Computed values

* Ga3Al3P2As4 (P3m1), Si_Ga defect (site 1 of 3), 1 in 9: PBEsol (remark: doubtful) theoretical widest DOS gap near the Fermi level E_F 0.669 eV
* Pb4S3Se (R-3m): HSE06 theoretical widest DOS gap near the Fermi level E_F 0.731 eV, theoretical energy gap between occupied and unoccupied states 0.731 eV
* ScGe2SbTe5 (P3m1), I_Te defect (next to 3 Sb), 5% I: rev-vdW-DF2 (remark: doubtful) total spin moment m_s of the cell 0.324 μB, max. atomic spin moment m_s 0.025 μB
* Sb4As3Br3 (C2/m): PBE+D3(BJ) lattice parameter a 18.87 Å, cell length b 4.035 Å, lattice parameter c 7.314 Å, mass density 5.704 g/cm³, mean nearest-neighbour distance 2.820 Å, conventional-cell β 95.94 deg